formula	space group	system	functional	calculated minimum direct band gap [eV]
CdHg2S3 (cadmium mercury sulfide)	No. 8	-	PBEsol0	1.462
CuAu-ordered AlGaAs2	P-4m2	+3% biaxial strain in the (110) plane, other dimensions held	GW (G0W0 from LDA)	0.719